Computed values

Calculations on the gas-phase ion-pair formation e⁻ + Nb(SiH3)Cl4 → NbCl4⁻ + SiH3⁺ + e⁻ with CCSD(T)//ωB97X-D3(BJ) (remark: not checked against measurements; a large triples correction) yield a thermochemical onset at 0 K of 6.97 eV.

With ωB97M-V//ωB97X-D3(BJ), we obtain for the gas-phase ion-pair formation e⁻ + Cr(CO)5(SMe2) → Cr(CO)4(SMe2)⁻ + CO⁺ + e⁻ (remark: not checked against measurements) a thermochemical onset at 0 K of 14.52 eV.